DFT results

r2SCAN predicts that BeP2Rb2Zn [Pmma, No. 51] has a volume of 24 A^3/atom.

r2SCAN predicts that the (103) surface of La4O4TeSe [P4/mmm] has a surface energy σ of 0.7 J/m^2.

r2SCAN+rVV10 gives Cs10Si4Te3 [P-42m] a density of 3.81 g/cc, an E_hull (compound itself excluded from the hull) of 40 meV atom⁻¹ and a cohesive energy of the solid of 2.75 eV/atom.

r2SCAN+U predicts that pyrochlore-type tungsten trioxide has a density of 5.72 g/cc and an E_hull (compound itself excluded from the hull) of 46 meV atom⁻¹. Experiment gives WO3 (P21/c) a density of 7.16 g/cm³ (specific gravity).

r2SCAN predicts that SeSi2Te3 [I-4, No. 82] has a formation enthalpy of -0.2 eV/atom.

r2SCAN+U gives ClFe3O8Pb4 [P4/mbm, No. 127] a G-modulus of 42 GPa and an E-modulus of 110 GPa.

r2SCAN gives C3HfZr2 [Immm, No. 71] a density of 8.53 g/cc, an E_hull (compound itself excluded from the hull) of 4 meV atom⁻¹, a cohesive energy of the solid of 7.79 eV/atom and a DOS at the Fermi level of 0.13 per eV per atom.

r2SCAN predicts that a (001)-oriented BaCaH2S2Sr surface [I4mm, No. 107] (remark: may be polar) has a surface energy σ of 0.5 J/m^2.

r2SCAN predicts that HgTiTe2 [P63/mmc] has a volume of 33 A^3/atom.

r2SCAN+rVV10 predicts that a (201)-oriented I3OPa surface [C2/m, No. 12] (remark: perhaps lowered by a distortion) has a surface energy σ of 0.1 J/m^2.

HSE06 gives GaNiTa [Pnma, No. 62] a calculated VBM–CBM gap of 0.0 eV.

r2SCAN+D4, with faces that a learned potential relaxed and DFT didn't predicts that molybdenite (molybdenum disulfide) [P63/mmc, No. 194] has a 5 nm particle formation energy from slabs optimized with a machine learning potential rather than DFT of -0.860 eV/atom.